Computed values

## F substituting for one Sc atom in the outermost atomic layer of Sc-terminated ScSi(010), axes c < a < b, F relaxes off the site
RPBE on rescaled rev-vdW-DF2 geometries results
remark: the same calculation in rev-vdW-DF2 missed its lab check on pure metals; run without spin, though it may be magnetic; metastable, as the impurity lies over 1 eV lower away from the site
F-for-Sc substitutional energy with μ(F) = E(HF, gas) − ½E(H$_2$, gas) and μ(Sc) = E(solid Sc) per atom: 2.67 eV
segregation energy ΔE$_{seg}$ referenced to a like site 4.8 Å beneath the surface (negative values favour this site): 0.09 eV